Simulation summary

Compound	Space group	Case	Method	Remark	Average N–O bond length (3 bonds of the defect N, 100-site supercell, single k-point) [angstrom]
theta-Al2O3	C2/m	N on O's site next to a vacancy of Al, charge +4, at a 3-fold site of O, Cs symmetry	HSE06 at r2SCAN's lattice	the structure may be metastable in r2SCAN	1.238